| Compound | Space group | Case | Method | Result |
|---|---|---|---|---|
| carborundum | F-43m | fluorine interstitial at the Si-core 90-degree Shockley partial, Burgers vector 1/6⟨112⟩, line along ⟨110⟩, glide plane (111), core structure: glide set, with the double-period reconstruction, one defect per 12.3 Å of line | DFT (r2SCAN) | distance between F and its closest neighboring atom at the core, charge +1 1.63 Å; Löwdin charge on F at the dislocation core in charge state +1 -0.40 e; lowest-energy site to core center distance (q = +1) 1.1 Å; ΔV/V (Voronoi) of its most favorable site in the clean core (q = +1) 6.3 % |
| Ta | Im-3m | interstitial F at the 1/2⟨111⟩ 71° mixed dislocation, Burgers vector 1/2⟨111⟩, line along ⟨111⟩, glide plane (110), one defect per 8.5 Å of line | DFT-PBEsol | bulk value of the shortest F bond length 2.05 Å; Löwdin partial charge of F in bulk material -0.28 e |